First-principles data

Q: What does r2SCAN give for Ag3O4Sb (P4122)?
A: The D_calc is 7.58 g/cc, the energy relative to the most stable decomposition products is 6 meV per atom and the cohesive energy (E_coh) is 3.59 eV/atom.

Q: What does r2SCAN give for the AsCdLiS3Sr3 (10-17) surface (R3m)?
A: The surface energy is 0.46 J/m^2.

Task: estimate the r2SCAN result for hafnium platinum antimonide (Hf3PtSb7) (Pnma).
Answer: E_f -0.49 eV/atom

Q: What does r2SCAN+U give for hafnium titanium oxide (Hf2TiO6) (P21/c)?
A: The G is 74 GPa and the E-modulus is 194 GPa.

Task: estimate the r2SCAN+rVV10 result for iridium gallium arsenide (Ir2GaAs) (Pmn21).
Answer: E_f -0.30 eV/atom

Q: What does r2SCANh give for MnSb2O6 (P-31m)?
A: The E_f is -1.68 eV/atom.

Task: estimate the r2SCAN result for GaHf5La3S10Se3 (C2/m).
Answer: E_f -1.88 eV/atom

Q: What does HSE06 give for As7Ga8Sb (Pmm2)?
A: The calculated energy gap is 0.85 eV.

Task: estimate the r2SCAN result for V5S8 (C2/m).
Answer: volume 17.8 Å³/atom

Q: What does r2SCAN give for LiWAsO6 (P42nm)?
A: The B0 is 172 GPa.

Q: What does r2SCAN give for AsN39Si20Zn20 (P1)?
A: The r2SCAN electronic dielectric constant is 4.97.

Task: estimate the r2SCAN result for nickel tin germanide (Ni3SnGe) (P-6m2).
Answer: calculated energy gap 0.00 eV

Task: estimate the r2SCAN+U result for tetragonal LiMnO2 (I41/amd).
Answer: B0 113 GPa

Q: What does r2SCAN give for LiV3Cu3 (Cmmm)?
A: The volume is 12.7 Å³/atom.

Q: What does HSE06 give for P2S6Th (P42/m)?
A: The magnetization M is 0.00 μ_B/atom.

Q: What does HSE06 give for sodium manganese tungsten oxide (NaMnW2O8) (P-1)?
A: The calculated energy gap is 2.79 eV.

Q: What does r2SCAN, against HSE06's band edges give for an antimony substitutional on selenium in Be2Se3TeZn2 (Pc)?
A: The Sb acceptor level above the valence band maximum is 1.17 eV and the ionization energy of the deepest defect level, measured from the nearer band edge is 1.17 eV.

Task: estimate the r2SCAN result for zinc indium gallium oxide (Zn8In3Ga5O20) (P1).
Answer: magnetization M 0.00 μ_B/atom

Q: What does a search for surface states (r2SCAN+rVV10) give for Be3Se2Te (Cc) (remark: may differ on a face or cut of like energy)?
A: The calculated extent of unoccupied surface states into the band gap is 0.31 eV, the calculated energy by which filled surface states extend into the bandgap is 0.00 eV and the calculated total extent of surface states into the band gap is 0.31 eV.

Q: What does r2SCAN give for Ti2NbN3 (P4/nmm)?
A: The B0 is 304 GPa.

Q: What does vdW-DF-cx give for SeSi (Cmcm)?
A: The E_f is -0.24 eV/atom.

Task: estimate the r2SCAN result for Al4BeMgN8Si2 (Pm).
Answer: G 132 GPa and E-modulus 326 GPa

Q: What does r2SCANh give for indium tin telluride (In2SnTe) (I-42d)?
A: The E_f is -0.26 eV/atom.

Task: estimate the the study of doping limits (r2SCAN+rVV10, against HSE06's band edges) result for indium gallium arsenide (In4GaAs5) (R3m).
Answer: lowest Fermi level attainable by p-type doping, referenced to the VBM -0.69 eV and n-type doping limit below the conduction band minimum -1.17 eV

Task: estimate the learned potential, on a structure that it relaxed and DFT didn't result for the NbO-type NW (100) surface (slab: large).
Answer: E_ads(O) from an ML potential on its own relaxed geometry without DFT relaxation -0.69 eV

Task: estimate the r2SCAN result for titanium nitride (Ti19N21) (Cm).
Answer: E_f -1.84 eV/atom

Task: estimate the r2SCAN+rVV10 result for cesium silver lanthanum chloride (Cs2AgLaCl6) (Fm-3m).
Answer: D_calc 3.74 g/cc, energy relative to the most stable decomposition products 28 meV per atom and cohesive energy (E_coh) 3.91 eV/atom

Q: What does r2SCAN give for tantalum silicide (TaSi2) (Fddd)?
A: The D_calc is 9.02 g/cc, the energy relative to the most stable decomposition products is 32 meV per atom, the cohesive energy (E_coh) is 6.19 eV/atom and the Fermi-level density of states is 0.23 per eV per atom.
In experiments on TaSi2 (C40, P6222), the density is 9.1 g/cm³.

Task: estimate the r2SCAN+D4 result for AsH2LiO4 (Pna21).
Answer: G 17 GPa and E-modulus 44 GPa

Task: estimate the r2SCAN+rVV10 result for the H2K2N (110) surface (C2).
Answer: surface energy 0.14 J/m^2

Q: What does r2SCAN give for the K2O11Sb4 (110) surface (C2/m) (on: anion)?
A: The anion-site hydrogen adsorption energy ΔE_ads is -2.31 eV.

Q: What does HSE06 give for La2O7Zr2 pyrochlore?
A: The ε(0) is 30.4.
Experiment gives it a static permittivity of 25 (ceramic).